DFT results

Within rev-vdW-DF2, trigonal ZnPbS2 in P3m1 is found to have a ΔH_f of -0.6 eV per atom.
Within MACE-MPA-0 (machine-learned potential), KBiHf2O6 in Amm2 (started as Amm2) is found to have a ΔH_f of -2.9 eV per atom.
Within PBEsol, tetragonal PdFe2Ru in P4/mmm (remark: not the ground state) is found to have a ΔH_f of 0.2 eV per atom.
In experiments on Sb2O4 (cervantite, Pna21), the formation enthalpy is -907.5 kJ/mol (298.15 K). Within SCAN, tetragonal antimony tetroxide (SbO2) in I41/amd (remark: doubtful: it includes the strain energy of another functional's geometry) is found to have a ΔH_f of -1.2 eV per atom.